According to HSE06, ZrPtGe in F-43m (at a pressure of 4.5 GPa) has a calculated smallest direct gap of 2.529 eV.
According to HSE06+D3, PCl3 in P6_3 has a calculated smallest direct gap of 5.497 eV.
At the HSE06 level, Li2CdSnBr6 in R3 (biaxial ε_∥ = -0.75%, (10-10) plane) shows a calculated smallest direct gap of 3.467 eV, an energy relative to the unstrained cell of 0.362 meV/atom and a mean in-plane stress, positive in tension of -0.283 GPa.
According to HSE06, MgZn2PBr3 in Pm has a calculated smallest direct gap of 2.812 eV.